Computed values

At the LAK on r2SCAN geometries level, an In atom (bonded to 5 O; 3.73 Å from the defect) at an O vacancy (charge +2; the missing O was bonded to 3 In and 1 Ga; nearest metals In at 2.2 Å, In at 2.3 Å, Ga at 2.3 Å, In at 2.7 Å and In at 3.4 Å) in melt-quenched amorphous InGaZnO4 (quench rate 270 K/ps) (remark: such values missed their lab check, which had only other elements; a learned potential made the glass; the structure isn't a minimum in HSE06) shows a quadrupole coupling C_Q of ¹¹⁵In of -208 MHz. At the r2SCAN with semicore states level, an In atom (bonded to 5 O at 2.09 to 2.27 Å) in amorphous indium gallium zinc oxide with an atomic ratio of In:Ga:Zn = 10:1:1 (melt-quench model no. 2, without defects) (remark: such values missed their lab check, which had only other elements; a learned potential made the glass) shows a quadrupole coupling C_Q of ¹¹⁵In of -138 MHz.